Simulation summary

## C on Si's site near the interface of Al2O3 on 4H-SiC(0001), 1.0 Å into the 4H-SiC from interface 1, the Si face, (0001), of 4H-SiC against Al2O3, at a site bonded to 3 C + 1 O, Fermi level at the VBM of 4H-SiC, against graphite and Si
HISS results
remark: one site in one model; includes a wider rearrangement of the stack; not converged with the cell's size; an unsure charge correction; not checked against measurements
formation energy (q = -2): 10.36 eV

## BN in F-43m, Cr on B's site, charge +1, spin 1, about Td symmetry, nucleus: Cr with 4 N at 1.77 Å, part of the defect and with the most spin
DD-PBE0 on HSE06 geometries results
atomic spin population (Voronoi partitioning): 1.955 electrons

## non-crystalline In–Ga–Zn oxide with [In]:[Ga]:[Zn] = 1:1:4, H on metal at an O vacancy holding two H (charge 0)
r²SCAN results
remark: such values missed their lab check, which had only other elements; a learned potential made the glass; some sites include a lasting rearrangement of the glass
mean abs(C_Q) for ²H over 12 sites: 0.060 MHz
minimum magnitude of the ²H quadrupolar coupling constant C_Q over 12 sites: 0.044 MHz
max. absolute ²H QCC (C_Q, 12 sites): 0.090 MHz
1σ width of the distribution of ²H quadrupolar coupling (C_Q) magnitudes over 12 sites: 0.013 MHz

## bare MgO(100), ligand transfer O* + SiF4 → O-SiF3* + F*, which hands F to a top Mg atom (originally bonded to 5 O), 1.41 nm² cell
ωB97M-V//r2SCAN+rVV10 results
remark: not checked against measurements; a higher saddle may lie on the way; a lower path may exist; the saddle covers only a later part of the step; the saddle may be that of another motion
activation energy from the adsorbed state: 2.05 eV
energy of the transition state relative to the isolated reactants: 0.18 eV
overall barrier (largest rise from any state to a later one): 2.05 eV

## a (100) superlattice of anatase TiO2 and SiO2, 2 and 2 cation planes in turn, stress-free, space group P2/m, the ideal anatase cell's axes
r2SCAN+rVV10 results
remark: not checked against measurements
a-axis lattice constant: 3.543 Å
unit cell parameter b: 3.612 Å
unit cell parameter c: 9.843 Å
V/f.u.: 31.46 Å3
maximum deviation of the cell angles from 90°: 2.4 °

## clean Ag(111), ordered monolayer of the carboxylic acid C7H5F9O2 (R-COOH → RCOO* + ½ H2, R = 1H,1H,2H,2H-perfluorohexyl), packing density 3.47 molecules/nm², 1 per supercell
r2SCAN+rVV10 on rev-vdW-DF2 geometries results
remark: this kind of calculation missed its lab check; such changes were mostly too negative
work function change upon coating: 1.47 eV

## α-cristobalite SiO2(101) surface with 4.9 single silanol groups per nm², band of the O-H stretch of OH bonded to Ru (one mode per cell) at the reacting site after the step O-Ru(C5H5)* + H2O + H2O → O-Ru(OH)* + CpH + H2O (earlier: RuCp2 binds at O-H and loses Cp as CpH), slab model with a cell area of 1.6 nm²
rev-vdW-DF2 results
remark: not checked against measurements; the product may have lower forms
out-of-plane IR intensity per cell: 11 km/mol

## PF3-precovered (1.8 nm⁻²), Si-terminated CoSi2(111) with adsorbed SiHCl2, periodic surface cell of 1.12 square nanometres
optB88-vdW//rev-vdW-DF2 results
remark: the same calculation in rev-vdW-DF2 missed its lab check on clean surfaces
E_form (ref. HCl(g), SiH4(g), H2(g)): -2.64 eV
ΔE_ads relative to the clean surface (positive = weaker adsorption): 0.01 eV

## sphalerite zinc(II) selenide, interstitial H, defects of charge +1 at 1 × 10²⁰ cm⁻³, no scattering by free electrons or holes
PBEsol (partly with r2SCAN force constants) + T-matrix and Boltzmann transport results
remark: the same calculation in r2SCAN missed its lab check on dopants that give free carriers; the defect's scattering is probably a little low; rough, as an atom is too loosely held to be harmonic
avg. phonon-defect relaxation rate 1/τ_def (f = 0.5 THz): 0.67 ns⁻¹
avg. phonon-defect relaxation rate 1/τ_def (f = 1 THz): 46 ns⁻¹
avg. phonon-defect relaxation rate 1/τ_def (f = 1.5 THz): 59 ns⁻¹
avg. phonon-defect relaxation rate 1/τ_def (f = 2 THz): 44 ns⁻¹
avg. phonon-defect relaxation rate 1/τ_def (f = 3 THz): 26 ns⁻¹

## clean Mo(110), band of the antisymmetric C-H stretch of CH3 bonded to three Mo (one mode per cell) at the reacting site after the step GaMe3 → GaMe2* + Me*, slab model with a cell area of 1.1 nm²
GGA-PBEsol results
remark: not checked against measurements; the product may have lower forms
out-of-plane IR intensity per cell: 0.0 km/mol

## hydroxylated monoclinic HfO2(001) surface (7.6 bridging OH/nm²), surface Hf atom (bonded to 6 O, and to N of the adsorbate; 1.1 Å below the adsorbate-free surface's top heavy atom) beside intact adsorbed aniline, at a coverage of 0.95/nm²
HSE06 ΔSCF on r2SCAN+rVV10 geometries results
remark: its lab check passed, but had no case like this; less sure for a transition metal in a compound
Hf 4f7/2 CLS relative to the substrate component: -0.13 eV

## bare Pt(111), O atom (bonded to C, and to Pt of the surface; accepting an H bond from O) of intact adsorbed acetylacetone (enol), coverage 0.94 per nm²
PBEsol ΔSCF on r2SCAN+rVV10 geometries results
remark: its lab check passed, but had no case like this
O 1s binding energy (referenced to the Fermi level, calibrated to one measured line): 530.42 eV

## amorphous Al2O3 on amorphous InGaZnO4, added N atom (bonded to 3 Al at 1.80 to 1.82 Å; 1.8 Å into the amorphous Al2O3 from the interface) at an O vacancy with added N (charge -1; 1.8 Å into the amorphous Al2O3 from the interface) in a stack
r2SCAN ΔSCF on HSE06 geometries results
remark: atoms' shifts narrowly missed their lab check; one small model of the interface
core-level N 1s binding energy (on a scale that puts the mean O 1s line of the amorphous Al2O3 at 531 eV, calibrated to one measured line of each element): 395.42 eV

## an adlayer of CH3O on Al/Cu-terminated θ-CuAl2(101), 1.41 nm² cell
rev-vdW-DF2 results
remark: the surface itself rearranges
WF at 4.3 per nm²: 3.17 eV
adsorbate Bader charge, averaged over the adlayer, at 4.3 adsorbates/nm²: -0.91 e
WF at 5.7 per nm²: 3.21 eV
adsorbate Bader charge, averaged over the adlayer, at 5.7 adsorbates/nm²: -0.89 e
WF at 8.5 per nm²: 2.65 eV
adsorbate Bader charge, averaged over the adlayer, at 8.5 adsorbates/nm²: -0.89 e

## As dangling bond with one As, one Ga and one In back-bond, its As atom replaced by S, near the interface of Al2O3 on As-terminated In0.5Ga0.5As(001), 1.3 Å inside In0.5Ga0.5As from interface 2, where its bottom As-terminated (001) surface meets Al2O3
HISS results
remark: one site in one model; a metastable level in HSE06; the same calculation in HSE06 missed its lab check
(-1/-2) charge transition level above the VBM of In0.5Ga0.5As: 0.80 eV

## non-crystalline In–Ga–Zn oxide with [In]:[Ga]:[Zn] = 1:3:2, O atom (bonded to 2 Ga and 1 Zn; 3.57 Å from the defect) at interstitial H (charge -1; as a hydroxyl; nearest metals Ga at 2.4 Å, Zn at 2.4 Å, In at 2.7 Å, Ga at 3.0 Å and Ga at 3.0 Å)
LAK on r2SCAN geometries results
remark: such values missed their lab check; a learned potential made the glass; metals trap two of the electrons, and in HSE06 such forms are almost never as stable as charge +1
¹⁷O C_Q: 4.36 MHz

## gas-phase ligand-exchange reaction AlF3 + In(CH3)3 → Al(CH3)F2 + In(CH3)2F
ωB97M-V//ωB97X-D3(BJ) results
remark: not checked against measurements
ΔH_r(T = 298 K): 41.7 kJ mol⁻¹
reaction free energy ΔG at 100 °C and 1 bar: 39.2 kJ mol⁻¹
reaction free energy ΔG at 200 °C and 1 bar: 38.5 kJ mol⁻¹
reaction free energy ΔG at 300 °C and 1 bar: 37.7 kJ mol⁻¹
reaction free energy ΔG at 400 °C and 1 bar: 37.0 kJ mol⁻¹

## amorphous InGaO_x (In/Ga = 1/5), Ga atom (bonded to 4 O; 3.65 Å from the defect) at an O vacancy holding two H (charge +2; as one H on metal and a hydroxyl; the missing O was bonded to 3 Ga; nearest metals Ga at 1.9 Å, Ga at 2.2 Å, Ga at 2.3 Å, In at 3.5 Å and Ga at 3.7 Å)
r²SCAN results
remark: not checked against measurements; a learned potential made the glass; without the cell's charged background, about 0.2 eV higher per unit of positive charge; with the core hole its sign may differ
Ga 1s BE shift (initial state only) vs. mean Ga BE of the defect-free film: 0.18 eV
ΔE_B(Ga 1s, initial state) with respect to the same site in the defect-free cell: 0.13 eV

## interstitial P in the subsurface of Si/Ti-terminated Ti5Si3(0001), 2.1 phosphorus atoms per nm², in the most stable of the sites lying up to 2.15 Å under the surface
rev-vdW-DF2 results
maximum host-atom displacement Δr_max: 0.22 Å
energy penalty for host lattice deformation: 0.41 eV

## zincite (zinc(II) oxide), vacancy-Ag pair (V_Zn–Ag_Zn), minimum-energy configuration at every charge state
HSE results
remark: not checked against measurements
formation energy relative to the unstrained crystal at -1.5% hydrostatic volume strain, defect charge 0: 47 meV
formation energy relative to the unstrained crystal at +1.5% hydrostatic volume strain, defect charge 0: -74 meV
strain-induced shift in formation energy under -2% in-plane biaxial strain on (001), charge state q = 0: 53 meV
strain-induced shift in formation energy under +2% in-plane biaxial strain on (001), charge state q = 0: -177 meV
formation energy at -1% strain under [100] uniaxial stress relative to the unstrained crystal, charge state 0, energetically most favourable orientation: -1 meV
formation energy at +1% strain under [100] uniaxial stress relative to the unstrained crystal, charge state 0, energetically most favourable orientation: -45 meV

## amorphous GaZnO_x (Ga/Zn = 5/1), Ga atom (bonded to 5 O; 3.70 Å from the defect) at interstitial H (charge -1; as H on metal; nearest metals Zn at 1.7 Å, Ga at 1.7 Å, Zn at 2.5 Å, Ga at 2.9 Å and Ga at 3.1 Å)
r²SCAN results
remark: such values missed their lab check; a learned potential made the glass; usually not the lowest form at this charge
NQCC C_Q for Ga-71: 14.5 MHz
asymmetry parameter of the nuclear quadrupole interaction: 0.78

## amorphous InGaO_x (In/Ga = 1/2), O atom (bonded to 1 In and 3 Ga at 1.90 to 2.24 Å), pristine structure from quench run 3
HSE06 on r2SCAN geometries results
remark: such values missed their lab check; a learned potential made the glass
¹⁷O C_Q: 1.64 MHz

## initially clean asymmetric-dimer Ge(100)-p(2×2) with Cl added to a coverage of 3.1 × 10¹⁴ atoms/cm², recoil ejection of GeCl from the surface, center-of-mass impulse on GeCl along the outward normal, with its Ge atom 2.03 Å below the highest atom and 3 Ge-Ge bonds to the substrate, cell area 1.28 nm², T = 0 K
r²SCAN results
remark: Bader's method divides the host's own bonds unreliably
net Bader charge of the kicked germanium atom prior to recoil: 0.47 e
pre-recoil average Bader net charge of the germanium atoms bonded to it: 0.13 e

## cyclo[CH2CH2CH2CH2CH2CH2CH2CH2] adsorbed on Ir(100)
rev-vdW-DF2 results
remark: this method missed its lab check on binding energies
harmonic Gibbs free energy of adsorption at 10 Pa and 200 °C: 0.31 eV
harmonic Gibbs free energy of adsorption at 10 Pa and 300 °C: 0.56 eV
harmonic Gibbs free energy of adsorption at 10 Pa and 400 °C: 0.81 eV